Simulation summary

## tetragonal GaZnN2 in P-4m2
MS2 results
remark: doubtful: it includes the strain energy of another functional's geometry
mixing energy relative to ZnN and GaN in the F-43m structure: 26.32 meV/atom